HSE06 predicts that monoclinic Al₂AsN (Cm) (remark: doubtful: it includes the strain energy of another functional's geometry) has a mixing enthalpy with respect to P63mc AlN and P63mc AlAs of 231.9 meV/atom.